When BaSrYAsO6 in F-43m is calculated with DFT (r2SCAN), the mean electron mass is 0.51 m_e.